Calculated properties

hydrogenated amorphous silicon carbonitride (SiCN:H) with 39% H (modelled as Si36N22C28H54), reaction Si-CH3 + H2O → Si-OH + CH4 of one molecule with one Si-CH3 bond, at one 1.87 Å bond picked as typical, with the attacked Si bonded to 2 N and 2 C, and the leaving C to 3 H and 1 Si at angles of 110°, 111° and 113° to the bond, at the transition state | r2SCAN+rVV10 (remark: the glass is a bond-switching model) | partial charge of the attacked silicon from Bader analysis: 2.93 e | net Bader charge on the departing C: -0.57 e | Bader charge of the oxygen from the molecule: -1.33 e | net Bader charge on the transferring H: 0.40 e
organosilicate glass (SiCOH) with CH3/Si = 2/3 (Si27C18O45H54 model), reaction Si-O + NH3 → Si-NH2 + H-O of one molecule with one Si-O bond, single site picked for low TS energy, d(Si–O) = 1.63 Å, attacked Si coordination 4 O, leaving O coordination 2 Si, ∠Si–O–Si = 126°, results at the TS | r2SCAN+rVV10 (remark: the glass is a bond-switching model) | partial charge of the attacked silicon from Bader analysis: 3.22 e | net Bader charge on the departing O: -1.54 e | Bader charge of the nitrogen from the molecule: -1.50 e | net Bader charge on the transferring H: 0.57 e